We ran optB88-vdW//r2SCAN+rVV10 on the reaction N-H* + SiMe3(NMe2) → N-SiMe3* + HNMe2 (SiMe3(NMe2) = (dimethylamino)trimethylsilane) on NH2/H-terminated Si(100)-(2×1) (one of each per dimer, all NH2 on the same side of the dimer row) (1.18 nm² cell) (remark: r2SCAN+rVV10 missed its lab check on barriers) and found that its energy barrier with respect to the adsorbed state is 1.25 eV and its apparent activation energy relative to the separated reactants is 0.57 eV.
When the etch step (*O)SiF3 + CF2(g) → SiF3-CF2-*O (CF2 inserting into the Si-O back bond; once the site has reacted with 1 HF) on a-SiO2 with 4.1 F atoms/nm² (at a site with one Si that starts bonded to F at 1.56, F at 1.57, F at 1.57 and O at 1.61 Å, whose 1.61 Å bond breaks, 1.45 nm² cell) is calculated with r2SCAN+rVV10 (remark: this method missed its lab check on barriers; one patch of a glass that a learned potential made; one site of one small amorphous model; the surface is metastable, as it has a lower form), the reaction barrier measured from the adsorbed initial state is 0.39 eV, the ETS (relative to separated reactants) is 0.17 eV, the backward activation energy Ea,b is 1.27 eV and the Ea,overall (largest value of later-state energy minus earlier-state energy) is 0.39 eV.
When the reaction Ru(PhEt)(Et-chd) → Ru(PhEt)* + Et-chd (Ru(PhEt)(Et-chd) = (1-ethyl-1,4-cyclohexadiene)(ethylbenzene)ruthenium) on hydroxylated ZrO2(-111) in the monoclinic phase, with 4.5 bridging OH/nm² (1.33 nm² cell) is calculated with rev-vdW-DF2//r2SCAN+rVV10 (remark: r2SCAN+rVV10 missed its lab check on barriers; a lower path may exist; a structure isn't fully relaxed), the energy barrier with respect to the adsorbed state is 2.36 eV and the apparent activation energy relative to the separated reactants is 1.48 eV.
We ran ωB97M-V//r2SCAN+rVV10 on the reaction N-H* + AlEt3 → N-AlEt2* + C2H6 (AlEt3 = triethylaluminium) on amorphous Si3N4 surface with 4.3 NH2 nm⁻² and 4.3 NH nm⁻² (1.16 nm² cell) (remark: r2SCAN+rVV10 missed its lab check on barriers; its edge-sharing tetrahedra may be unusually reactive; one patch of a glass that a learned potential made; the slab has a lower form) and found that its energy barrier with respect to the adsorbed state is 1.18 eV and its apparent activation energy relative to the separated reactants is -0.70 eV.